Computed values

compound & system & theory & remark & anharmonic wavenumber (Morse estimate) [cm-1] \\
\hline
amorphous SiO2 surface model (OH coverage = 4.1 nm⁻²) & band of the O-H stretch of hydrogen-bonded OH bonded to Si (one mode per cell) at the reacting site before the step O-H* + Si(nPr)(OMe)3 → O-Si(nPr)(OMe)2* + MeOH, lateral cell size 1.5 nm² & r2SCAN+rVV10 & such values missed their lab check in r2SCAN+rVV10; one small patch, and a learned potential made the glass; rough for a hydrogen-bonded group & 3386 \\
β-Si3N4(0001) with 6.0 NH2/nm² and 6.0 NH/nm² & band of the N-H stretch of weakly hydrogen-bonded NH bonded to two Si (one mode per cell) at the reacting site before the step N-H* + SiMe3Cl → N-SiMe2Cl* + CH4, lateral cell size 1.5 nm² & r2SCAN+rVV10 & such values missed their lab check in r2SCAN+rVV10; rough for a hydrogen-bonded group & 3222 \\